First-principles data

orthorhombic Hf3SiO8 in Immm, +1.6% axial strain in the [010] direction by SevenNet-0 (machine-learned potential) -> volume 11.6 Å³ per atom
SnGeS2 in Cm by r2SCAN+rVV10 -> volume 22.7 Å³ per atom